Relaxed structures from a DFT study of a Ga vacancy near the interface of Al2SiO5 on GaN(0001)

They can include metastable forms and reference structures, such as a clean host or a free molecule. Learned potentials proposed many of the starting structures, and made any amorphous part.

A periodic cell (Al30Ga74H4N75O76Si15, charge +3), relaxed in r2SCAN:
274
Lattice="11.4785 0 0 -0.4415 11.47 0 0.5053 -0.5656 23.5528" pbc="T T T"
N 7.261 8.626 0.033
N 0.475 1.665 0.057
N 8.087 5.565 0.077
N 10.299 7.861 0.067
N 1.004 10.163 0.052
N 9.412 10.887 0.101
N 2.713 3.974 0.195
Ga 8.476 0.73 0.487
Ga 5.416 1.494 0.476
Ga 7.61 3.74 0.533
Ga 4.597 4.545 0.502
Ga 3.66 7.556 0.505
Ga 5.87 9.848 0.543
Ga 2.252 2.112 0.628
Ga 10.711 3.011 0.645
Ga 1.385 5.367 0.554
Ga 9.882 6.024 0.588
Ga 6.724 6.855 0.599
Ga 2.843 10.547 0.573
Ga 0.592 8.366 0.652
Ga 8.953 9.097 0.714
Ga -0.313 11.398 0.75
N 8.498 0.693 2.484
N 5.427 1.448 2.455
N 7.632 3.745 2.515
N 4.572 4.517 2.537
N 3.63 7.567 2.524
N 5.863 9.889 2.523
N 2.775 10.619 2.534
N 2.337 2.176 2.591
N 10.74 2.977 2.631
Ga 2.775 4.005 2.607
N 1.421 5.323 2.572
N 9.837 6.054 2.566
N 6.743 6.827 2.575
N 0.574 8.353 2.598
N 8.973 9.126 2.644
N 0.139 -0.03 2.7
Ga 8.938 2.462 3.149
Ga 5.867 3.208 3.116
Ga 4.967 6.316 3.126
Ga 6.737 0.19 3.161
Ga 3.696 0.909 3.226
Ga 11.138 4.78 3.181
Ga 8.055 5.535 3.154
Ga 1.903 7.089 3.198
Ga 10.285 7.834 3.218
Ga 7.176 8.616 3.183
Ga 4.097 9.353 3.161
Ga 1.036 10.136 3.231
Ga 9.381 10.921 3.229
Ga 0.62 1.753 3.298
N 6.757 0.179 5.133
N 3.704 0.863 5.104
N 8.947 2.446 5.122
N 5.858 3.197 5.094
N 11.105 4.764 5.146
N 8.028 5.516 5.13
N 4.936 6.284 5.107
N 7.172 8.607 5.147
N 4.077 9.315 5.137
N 1.872 7.062 5.163
N 10.273 7.838 5.179
N 1.005 10.136 5.192
N 9.418 10.922 5.187
N 0.691 1.794 5.411
Ga 5.353 1.413 5.744
Ga 8.493 0.672 5.801
Ga 10.612 3.032 5.84
Ga 7.633 3.716 5.759
Ga 4.833 4.567 5.832
Ga 9.755 6.077 5.776
Ga 6.731 6.835 5.754
Ga 3.645 7.57 5.799
Ga 0.541 8.388 5.834
Ga 8.933 9.121 5.794
Ga 5.824 9.871 5.768
Ga 2.785 10.656 5.78
Ga 0.132 -0.12 5.897
Ga 1.174 5.49 5.887
N 1.738 2.487 6.064
N 1.869 2.368 7.332
N 5.363 1.447 7.714
N 7.549 3.72 7.709
N 4.461 4.472 7.679
N 1.377 5.29 7.739
N 9.797 6.03 7.713
N 6.665 6.771 7.702
N 3.616 7.529 7.738
N 8.898 9.068 7.746
N 5.8 9.85 7.732
N 11.521 -0.16 7.833
N 8.486 0.671 7.751
N 10.6 2.987 7.757
N 0.545 8.346 7.784
N 2.714 10.576 7.775
Ga 6.729 0.158 8.347
Ga 2.703 4.025 8.309
Ga 8.016 5.519 8.319
Ga 0.333 1.629 8.406
Ga 8.854 2.456 8.414
Ga 5.798 3.21 8.39
Ga 11.078 4.751 8.407
Ga 4.92 6.275 8.419
Ga 1.866 7.078 8.427
Ga 10.244 7.813 8.382
Ga 7.125 8.556 8.364
Ga 4.067 9.274 8.433
Ga 3.834 0.685 8.496
Ga 0.967 10.11 8.52
Ga 9.296 10.818 8.464
N 8.046 5.526 10.233
N 6.679 0.204 10.259
N 0.466 1.668 10.324
N 5.782 3.244 10.311
N 2.701 3.953 10.261
N 11.132 4.733 10.321
N 1.868 7.022 10.333
N 10.278 7.793 10.309
N 7.107 8.54 10.294
N 3.616 0.882 10.372
N 8.907 2.465 10.355
N 4.905 6.223 10.352
N 4.043 9.268 10.378
N 9.272 10.826 10.429
N 0.953 10.142 10.511
Ga 2.248 2.173 10.865
Ga 7.568 3.784 10.885
Ga 9.795 6.027 10.885
Ga 6.689 6.754 10.905
Ga 5.818 9.855 10.912
Ga 8.402 0.681 11.002
Ga 5.399 1.447 10.971
Ga 10.657 2.985 11.008
Ga 4.46 4.476 11.045
Ga 1.4 5.266 10.97
Ga 0.545 8.287 10.978
Ga 8.866 8.985 11.034
Ga 11.452 -0.098 11.078
Ga 3.613 7.493 11.133
Ga 2.78 10.531 11.161
H 8.952 8.584 12.499
O 6.037 10.374 12.592
O 2.212 2.062 12.709
O 7.542 3.82 12.719
O 9.771 5.655 12.71
O 6.824 6.393 12.678
O 8.337 1.075 12.849
O 5.438 1.806 12.803
O 0.957 8.148 12.763
O 11.073 0.363 12.902
O 11.088 3.136 12.876
O 4.104 4.14 12.892
O 1.165 5.419 12.855
O 3.551 7.033 12.892
O 3.324 10.386 12.891
Al 7.099 2.246 13.436
Al 0.604 1.761 13.527
Al 11.112 4.809 13.517
Al 8.172 5.419 13.541
Al 3.837 2.219 13.607
Al 2.131 6.63 13.804
Al 9.492 0.166 13.912
O 8.131 10.075 14.024
Si 6.443 10.076 14.093
Si 0.537 8.802 14.192
Al 6.323 7.034 14.286
Si 4.254 4.745 14.438
O 10.472 8.866 14.446
O 1.321 10.189 14.422
Si 2.865 10.764 14.386
O 3.431 0.865 14.614
O 8.097 7.015 14.63
O 5.906 8.647 14.588
O 5.549 5.566 14.82
O 8.803 4.451 14.873
Al 8.823 8.61 14.867
O 6.465 -0.274 15.145
O 7.117 2.413 15.096
O 4.069 3.232 15.123
O 2.936 5.499 15.098
O 1.146 7.53 15.087
O 0.799 1.747 15.192
O 11.212 5.238 15.279
O 9.74 0.766 15.472
O 3.551 10.269 15.843
Si 9.782 4.754 16.051
O 8.627 9.212 16.436
Al 0.094 6.76 16.452
Al 5.618 -0.364 16.649
Al 1.074 0.849 16.584
Si 6.686 2.451 16.592
O 5.315 1.537 16.845
Al 3.638 2.418 16.774
O 10.123 3.392 16.915
O 0.762 10.597 16.873
Al 9.507 1.364 17.027
O 1.779 3.518 17.01
Al 2.78 5.057 16.98
O 9.702 6.129 16.951
O 6.637 3.904 17.24
O 2.703 0.991 17.3
O 1.464 6.191 17.43
O 11.158 8.167 17.401
Al 2.66 10.649 17.394
O 7.788 1.615 17.535
O 4.029 3.911 17.743
O 3.9 6.633 17.688
O 6.713 6.809 17.726
Al 0.251 3.256 17.764
Si 8.148 9.708 17.842
O 6.537 10.142 17.753
O 11.319 1.402 17.901
Si 0.395 9.441 17.971
O 9.379 -0.274 18.23
Al 8.436 6.759 18.224
O 2.029 9.073 18.194
O 4.217 10.821 18.211
Al 2.418 7.347 18.437
Si 5.324 6.923 18.518
Al 5.576 4.1 18.597
O 8.437 8.461 18.852
Al 5.449 10.083 19.212
O 11.26 10.202 19.223
Al 10.76 0.149 19.256
O 11.345 4.099 19.254
O 8.837 5.329 19.268
O 4.966 8.319 19.302
Al 7.548 1.732 19.381
O 9.168 2.556 19.468
O 5.397 5.605 19.551
O 6.199 2.822 19.657
Si 9.751 4.106 19.683
O 7.108 0.086 19.953
O 2.086 6.956 20.04
O 10.697 0.91 20.908
O 5.364 10.044 21.085
O 1.782 -0.355 21.307
O 1.439 2.577 21.335
O 10.096 3.837 21.32
O 9.406 7.297 21.301
O 6.378 7.511 21.338
O 8.072 9.88 21.347
O 7.674 1.965 21.351
O 2.343 4.74 21.365
O 2.935 9.027 21.385
Al 9.446 2.147 21.529
O 4.623 2.668 21.472
Si 6.267 2.947 21.492
Al 0.456 4.241 21.501
O 6.728 4.49 21.506
Al 5.698 5.887 21.459
O 0.308 6.04 21.479
Si 2.437 6.378 21.487
O 4.072 6.683 21.513
Al 4.633 8.443 21.49
O 0.24 8.668 21.463
Si 6.777 10.816 21.466
Al 0.841 0.993 21.743
Al 7.956 8.158 21.664
Al 3.055 3.221 21.838
Si 1.532 9.606 21.817
Si 10.89 7.329 21.853
H 4.085 0.331 22.526
H 8.556 5.007 22.608
H 9.949 10.246 22.634
N 7.204 -0.335 23.251
N 9.496 1.938 23.441
N 6.358 2.691 23.417
N 2.33 6.562 23.373
N 4.129 0.349 23.548
N 11.689 4.176 23.502
N 5.503 5.743 23.521
N 4.657 8.747 23.482

A periodic cell (Al30Ga74H4N75O76Si15, charge +1), relaxed in r2SCAN:
274
Lattice="11.4785 0 0 -0.4415 11.47 0 0.5053 -0.5656 23.5528" pbc="T T T"
N 7.268 8.636 0.044
N 3.602 0.962 0.065
N 0.515 1.695 0.102
N 2.725 3.992 0.105
N 8.104 5.574 0.082
N 10.305 7.868 0.078
N 1.011 10.168 0.064
N 9.428 10.905 0.115
Ga 8.484 0.746 0.502
Ga 5.412 1.516 0.498
Ga 7.602 3.754 0.55
Ga 3.663 7.565 0.528
Ga 4.537 4.546 0.578
Ga 1.452 5.325 0.642
Ga 9.901 6.028 0.62
Ga 6.726 6.854 0.614
Ga 5.873 9.86 0.558
Ga 2.841 10.582 0.597
Ga 2.282 2.243 0.748
Ga 10.724 3.016 0.687
Ga 0.608 8.359 0.663
Ga 8.963 9.11 0.729
Ga -0.288 11.423 0.775
N 8.503 0.706 2.494
N 5.427 1.464 2.474
N 7.636 3.753 2.524
N 3.641 7.59 2.525
N 5.872 9.903 2.529
N 4.551 4.536 2.557
N 1.459 5.325 2.604
N 9.856 6.053 2.583
N 6.763 6.836 2.577
N 0.579 8.364 2.599
N 2.773 10.643 2.555
N 0.149 -0.018 2.72
N 2.358 2.276 2.703
N 10.749 2.977 2.665
N 8.982 9.134 2.652
Ga 5.86 3.239 3.144
Ga 6.738 0.207 3.171
Ga 3.683 0.942 3.239
Ga 8.943 2.477 3.181
Ga 11.174 4.787 3.216
Ga 8.071 5.541 3.177
Ga 4.983 6.332 3.153
Ga 1.911 7.104 3.223
Ga 10.296 7.836 3.233
Ga 7.183 8.62 3.199
Ga 4.101 9.369 3.169
Ga 9.385 10.93 3.244
Ga 0.642 1.758 3.347
Ga 2.812 4.087 3.279
Ga 1.035 10.136 3.254
N 6.747 0.195 5.137
N 3.695 0.847 5.131
N 8.951 2.461 5.147
N 5.798 3.243 5.104
N 8.075 5.517 5.139
N 4.967 6.303 5.111
N 4.085 9.339 5.134
N 11.213 4.743 5.167
N 1.885 7.073 5.169
N 10.278 7.826 5.183
N 7.171 8.601 5.156
N 0.991 10.109 5.205
N 9.4 10.912 5.197
N 0.749 1.717 5.495
Ga 5.357 1.456 5.747
Ga 4.406 4.52 5.658
Ga 1.554 5.233 5.71
Ga 8.487 0.685 5.81
Ga 10.653 3.035 5.85
Ga 7.571 3.743 5.753
Ga 9.845 6.035 5.773
Ga 6.722 6.796 5.752
Ga 3.662 7.573 5.774
Ga 0.563 8.322 5.833
Ga 8.929 9.096 5.797
Ga 5.83 9.875 5.771
Ga 2.766 10.623 5.795
Ga 11.148 11.303 5.922
N 1.902 2.226 6.099
N 2.018 2.124 7.458
N 4.436 4.467 7.637
N 5.333 1.452 7.706
N 7.553 3.715 7.705
N 1.416 5.23 7.675
N 9.812 6.012 7.713
N 6.672 6.763 7.702
N 3.62 7.538 7.723
N 8.89 9.053 7.75
N 5.793 9.851 7.731
N 8.46 0.663 7.76
N 10.62 2.962 7.766
N 0.544 8.318 7.785
N 2.697 10.578 7.773
N 11.053 11.28 7.855
Ga 6.676 0.172 8.337
Ga 5.774 3.237 8.324
Ga 2.714 3.987 8.315
Ga 8.025 5.512 8.298
Ga 3.647 0.836 8.354
Ga 0.354 1.607 8.409
Ga 8.857 2.454 8.394
Ga 11.13 4.744 8.352
Ga 4.909 6.245 8.361
Ga 1.871 7.021 8.366
Ga 10.244 7.797 8.369
Ga 7.111 8.546 8.352
Ga 4.047 9.293 8.415
Ga 0.959 10.082 8.505
Ga 9.27 10.806 8.465
N 8.041 5.52 10.221
N 6.658 0.204 10.257
N 3.579 0.899 10.306
N 0.448 1.654 10.34
N 8.897 2.461 10.345
N 5.769 3.247 10.272
N 2.693 3.942 10.277
N 11.135 4.725 10.294
N 4.897 6.217 10.322
N 1.864 7.008 10.299
N 10.271 7.787 10.305
N 7.096 8.537 10.288
N 4.029 9.27 10.365
N 9.251 10.817 10.437
N 0.94 10.132 10.506
Ga 5.356 1.453 10.907
Ga 2.231 2.165 10.865
Ga 7.549 3.776 10.851
Ga 1.398 5.259 10.942
Ga 9.795 6.012 10.851
Ga 6.676 6.745 10.874
Ga 5.803 9.854 10.892
Ga 8.382 0.682 10.982
Ga 10.648 2.983 10.981
Ga 4.454 4.472 11.014
Ga 0.55 8.274 10.95
Ga 8.854 8.971 11.026
Ga 11.436 -0.11 11.067
Ga 3.607 7.487 11.091
Ga 2.775 10.559 11.104
H 8.94 8.566 12.493
O 6.012 10.33 12.591
O 2.199 2.06 12.716
O 7.523 3.817 12.695
O 9.766 5.646 12.689
O 6.819 6.399 12.66
O 8.311 1.07 12.839
O 5.412 1.803 12.765
O 1.166 5.417 12.841
O 0.953 8.136 12.752
O 11.056 0.356 12.902
O 11.075 3.134 12.87
O 4.104 4.146 12.88
O 3.546 7.048 12.867
O 3.3 10.452 12.857
Al 7.069 2.245 13.407
Al 0.587 1.757 13.515
Al 11.114 4.81 13.488
Al 8.163 5.415 13.504
Al 3.829 2.225 13.589
Al 2.126 6.639 13.773
Al 9.472 0.171 13.895
O 8.123 10.075 14.011
Si 6.435 10.066 14.087
Si 0.537 8.799 14.177
Al 6.327 7.035 14.268
Si 4.252 4.751 14.419
O 10.474 8.869 14.443
O 1.324 10.184 14.409
Si 2.859 10.785 14.364
O 3.425 0.884 14.628
O 8.101 7.021 14.611
O 5.911 8.641 14.613
O 5.545 5.575 14.808
O 8.761 4.462 14.862
Al 8.821 8.616 14.851
O 6.461 -0.279 15.137
O 7.087 2.407 15.074
O 4.07 3.241 15.11
O 2.936 5.509 15.082
O 1.14 7.526 15.078
O 0.774 1.726 15.185
O 11.194 5.234 15.258
O 9.712 0.755 15.464
O 3.547 10.275 15.823
Si 9.761 4.749 16.024
Al 0.092 6.75 16.443
O 8.631 9.228 16.421
Al 5.617 -0.361 16.64
Al 1.068 0.828 16.572
Si 6.675 2.451 16.577
O 5.306 1.533 16.836
Al 3.623 2.416 16.752
O 10.109 3.364 16.85
O 9.696 6.113 16.944
O 0.761 10.578 16.858
Al 9.5 1.374 17.013
O 1.788 3.512 16.959
Al 2.788 5.058 16.961
O 6.619 3.907 17.218
O 2.695 0.982 17.294
O 1.468 6.186 17.42
O 11.158 8.154 17.404
Al 2.661 10.639 17.379
O 7.782 1.623 17.525
Al 0.246 3.249 17.693
O 4.022 3.904 17.738
O 3.898 6.628 17.687
O 6.717 6.796 17.73
Si 8.157 9.713 17.833
O 6.545 10.151 17.753
O 11.32 1.399 17.881
Si 0.394 9.432 17.967
O 9.384 -0.27 18.232
Al 8.438 6.748 18.229
O 2.03 9.064 18.184
O 4.218 10.81 18.198
Al 2.416 7.335 18.446
Si 5.326 6.917 18.521
Al 5.573 4.101 18.593
O 8.448 8.458 18.831
O 11.332 4.123 19.142
Al 5.453 10.081 19.21
O 11.264 10.21 19.21
Al 10.765 0.163 19.263
O 8.843 5.326 19.276
O 4.976 8.322 19.28
Al 7.559 1.75 19.386
O 9.185 2.558 19.451
O 6.218 2.84 19.645
O 5.388 5.603 19.552
Si 9.784 4.107 19.66
O 7.115 0.103 19.962
O 2.084 6.974 20.055
O 10.707 0.916 20.921
O 5.372 10.045 21.077
O 1.762 -0.348 21.323
O 1.435 2.587 21.338
O 10.155 3.83 21.292
O 2.351 4.743 21.33
O 9.412 7.312 21.307
O 6.378 7.518 21.348
O 8.07 9.88 21.346
O 7.691 1.997 21.354
O 4.634 2.629 21.432
O 2.94 9.06 21.381
Al 9.463 2.16 21.545
Si 6.266 2.956 21.515
O 6.72 4.5 21.505
Al 5.691 5.896 21.497
O 0.31 6.04 21.494
Si 2.438 6.374 21.501
O 4.072 6.702 21.512
Al 4.627 8.46 21.524
O 0.249 8.669 21.471
Si 6.78 10.823 21.472
Al 0.486 4.247 21.599
Al 7.957 8.161 21.688
Al 0.852 1.011 21.788
Al 3.074 3.221 21.809
Si 1.534 9.616 21.835
Si 10.895 7.333 21.87
H 4.032 0.417 22.599
H 8.576 5.019 22.613
H 9.971 10.264 22.649
N 7.206 -0.319 23.253
N 6.344 2.716 23.429
N 2.337 6.548 23.383
N 9.506 1.956 23.452
N 11.72 4.185 23.55
N 5.502 5.744 23.534
N 4.654 8.769 23.494

A periodic cell (Al30Ga74H4N75O76Si15, charge +1), relaxed in r2SCAN:
274
Lattice="11.4785 0 0 -0.4415 11.47 0 0.5053 -0.5656 23.5528" pbc="T T T"
N 3.591 0.921 0.023
N 7.24 8.607 0.035
N 0.996 10.13 0.027
N 0.471 1.662 0.058
N 2.697 3.962 0.081
N 8.076 5.553 0.073
N 10.285 7.846 0.056
N 9.382 10.87 0.069
Ga 8.461 0.723 0.49
Ga 5.394 1.494 0.475
Ga 7.574 3.734 0.539
Ga 3.641 7.532 0.521
Ga 5.851 9.832 0.55
Ga 10.685 3.009 0.627
Ga 4.515 4.517 0.558
Ga 1.412 5.298 0.604
Ga 9.879 6.004 0.595
Ga 6.699 6.829 0.612
Ga 0.587 8.328 0.645
Ga 2.821 10.543 0.562
Ga 2.246 2.189 0.665
Ga 8.938 9.078 0.711
Ga -0.329 11.371 0.697
N 8.478 0.687 2.479
N 5.409 1.447 2.459
N 7.603 3.74 2.513
N 4.521 4.497 2.534
N 3.618 7.556 2.529
N 5.848 9.88 2.524
N 2.757 10.605 2.53
N 2.301 2.187 2.617
N 10.693 2.983 2.579
N 1.422 5.296 2.561
N 9.828 6.037 2.562
N 6.726 6.81 2.576
N 0.563 8.329 2.584
N 8.95 9.098 2.633
N -0.34 11.37 2.619
Ga 3.658 0.912 3.134
Ga 5.839 3.227 3.146
Ga 2.755 3.999 3.131
Ga 6.721 0.185 3.157
Ga 0.533 1.698 3.201
Ga 8.915 2.468 3.162
Ga 11.143 4.768 3.2
Ga 8.049 5.527 3.17
Ga 4.951 6.287 3.157
Ga 1.886 7.059 3.22
Ga 10.275 7.814 3.22
Ga 7.158 8.593 3.194
Ga 4.082 9.335 3.161
Ga 1.007 10.11 3.22
Ga 9.355 10.894 3.213
N 6.732 0.18 5.129
N 3.809 0.756 5.062
N 0.319 1.627 5.122
N 8.92 2.465 5.129
N 5.842 3.232 5.117
N 2.801 4.216 5.062
N 8.049 5.527 5.136
N 4.955 6.295 5.125
N 4.074 9.341 5.137
N 11.138 4.765 5.156
N 1.867 7.066 5.175
N 10.266 7.828 5.174
N 7.156 8.596 5.152
N 0.987 10.11 5.179
N 9.364 10.883 5.167
Ga 8.494 0.69 5.796
Ga 5.432 1.475 5.796
Ga 10.662 3.017 5.812
Ga 7.603 3.747 5.768
Ga 4.556 4.513 5.791
Ga 1.394 5.292 5.817
Ga 9.809 6.044 5.779
Ga 6.717 6.805 5.767
Ga 3.644 7.557 5.796
Ga 0.547 8.334 5.831
Ga 8.921 9.091 5.796
Ga 5.831 9.865 5.786
Ga 2.736 10.574 5.842
Ga 11.573 -0.141 5.858
N 8.501 0.686 7.745
N 5.385 1.463 7.731
N 10.688 2.982 7.748
N 7.595 3.733 7.722
N 4.507 4.51 7.73
N 9.831 6.035 7.722
N 6.705 6.796 7.718
N 3.643 7.557 7.742
N 8.928 9.09 7.749
N 5.824 9.867 7.741
N 11.563 -0.108 7.807
N 1.427 5.277 7.75
N 0.565 8.358 7.784
N 2.743 10.604 7.792
N 2.298 2.202 8.069
Ga 8.05 5.535 8.318
Ga 6.723 0.189 8.351
Ga 3.678 0.881 8.435
Ga 0.463 1.679 8.423
Ga 8.922 2.474 8.389
Ga 5.822 3.248 8.384
Ga 2.763 4.056 8.418
Ga 11.146 4.763 8.384
Ga 4.95 6.286 8.411
Ga 1.887 7.065 8.403
Ga 10.27 7.821 8.374
Ga 7.152 8.577 8.367
Ga 4.076 9.315 8.436
Ga 9.338 10.856 8.441
Ga 0.987 10.13 8.499
N 8.071 5.547 10.241
N 6.71 0.225 10.268
N 8.942 2.488 10.344
N 5.81 3.264 10.322
N 11.164 4.753 10.325
N 1.893 7.052 10.332
N 10.303 7.811 10.308
N 7.14 8.566 10.304
N 3.643 0.902 10.402
N 0.487 1.687 10.381
N 2.741 4.014 10.382
N 4.937 6.257 10.365
N 4.069 9.293 10.384
N 9.305 10.851 10.416
N 0.977 10.167 10.503
Ga 2.284 2.202 10.894
Ga 7.595 3.796 10.867
Ga 9.825 6.041 10.872
Ga 6.716 6.778 10.902
Ga 5.843 9.88 10.906
Ga 8.435 0.709 10.979
Ga 5.409 1.462 10.957
Ga 10.686 3.008 11.005
Ga 1.425 5.304 10.988
Ga 0.575 8.316 10.962
Ga 8.902 9.012 11.02
Ga 11.48 -0.075 11.076
Ga 4.506 4.511 11.072
Ga 3.637 7.519 11.127
Ga 2.814 10.575 11.14
H 9.007 8.64 12.496
O 6.023 10.367 12.605
O 7.57 3.832 12.711
O 9.788 5.677 12.712
O 6.833 6.403 12.684
O 8.352 1.087 12.841
O 5.456 1.816 12.807
O 2.231 2.09 12.752
O 0.957 8.178 12.764
O 11.088 0.371 12.918
O 11.096 3.157 12.898
O 4.159 4.159 12.929
O 1.179 5.452 12.88
O 3.565 7.064 12.899
O 3.315 10.402 12.896
Al 7.113 2.261 13.421
Al 0.616 1.779 13.53
Al 11.129 4.832 13.513
Al 8.187 5.431 13.523
Al 3.863 2.236 13.616
Al 2.154 6.65 13.812
Al 9.503 0.182 13.902
O 8.138 10.092 14.022
Si 6.449 10.085 14.099
Si 0.548 8.821 14.193
Al 6.343 7.046 14.291
O 1.328 10.208 14.443
Si 2.873 10.783 14.387
Si 4.278 4.76 14.465
O 10.488 8.882 14.477
O 3.46 0.881 14.638
O 8.119 7.034 14.626
O 5.928 8.655 14.613
O 8.773 4.473 14.882
O 5.563 5.595 14.856
Al 8.832 8.631 14.862
O 7.114 2.41 15.088
O 4.084 3.245 15.147
O 2.951 5.512 15.115
O 1.157 7.545 15.092
O 6.471 -0.272 15.159
O 0.794 1.744 15.201
O 11.199 5.251 15.284
O 9.734 0.765 15.475
O 3.552 10.273 15.85
Si 9.767 4.761 16.048
Al 0.096 6.763 16.446
O 8.625 9.232 16.432
Al 1.067 0.841 16.586
Si 6.677 2.448 16.582
Al 5.613 -0.367 16.653
O 5.31 1.531 16.847
Al 3.634 2.412 16.771
O 10.11 3.383 16.887
O 0.758 10.593 16.881
Al 9.497 1.376 17.022
O 1.772 3.523 16.999
Al 2.778 5.056 16.985
O 9.692 6.125 16.964
O 6.619 3.903 17.224
O 2.694 0.989 17.308
O 1.46 6.192 17.432
O 11.153 8.163 17.404
Al 2.656 10.647 17.398
O 7.778 1.612 17.528
Al 0.239 3.254 17.738
O 3.89 6.625 17.697
O 6.706 6.8 17.73
O 4.016 3.901 17.756
Si 8.142 9.709 17.841
O 6.528 10.137 17.756
O 11.311 1.4 17.897
Si 0.387 9.436 17.975
O 9.364 -0.272 18.238
Al 8.427 6.748 18.231
O 2.022 9.07 18.199
O 4.21 10.818 18.218
Si 5.319 6.912 18.524
Al 2.41 7.341 18.451
Al 5.572 4.094 18.596
O 8.433 8.455 18.84
O 11.32 4.105 19.208
Al 5.441 10.076 19.218
O 11.241 10.2 19.218
Al 10.747 0.153 19.259
O 8.816 5.314 19.271
O 4.961 8.313 19.291
Al 7.539 1.723 19.38
O 9.161 2.544 19.45
O 6.202 2.819 19.637
O 5.389 5.595 19.551
Si 9.744 4.094 19.673
O 7.093 0.075 19.955
O 2.068 6.969 20.053
O 10.679 0.901 20.91
O 5.355 10.029 21.085
O 1.749 -0.371 21.298
O 7.66 1.959 21.342
O 1.417 2.562 21.296
O 10.096 3.818 21.303
O 2.33 4.723 21.297
O 9.389 7.296 21.293
O 6.36 7.495 21.338
O 8.05 9.861 21.342
O 4.611 2.607 21.414
O 0.233 8.646 21.442
O 2.935 9.047 21.356
Al 9.43 2.138 21.535
Si 6.243 2.93 21.5
Al 0.454 4.229 21.527
O 6.703 4.473 21.497
Al 5.677 5.872 21.491
O 0.281 6.021 21.462
Si 2.425 6.35 21.488
O 4.057 6.675 21.5
Al 4.616 8.432 21.502
Si 6.761 10.805 21.472
Al 0.831 0.988 21.75
Al 7.936 8.141 21.679
Al 3.049 3.202 21.779
Si 10.875 7.313 21.847
Si 1.522 9.588 21.8
H 4.044 0.361 22.554
H 8.543 4.998 22.605
H 9.885 10.227 22.603
N 7.184 -0.344 23.251
N 9.465 1.93 23.431
N 6.319 2.691 23.411
N 2.317 6.521 23.363
N 11.692 4.168 23.492
N 5.48 5.716 23.523
N 4.636 8.732 23.483
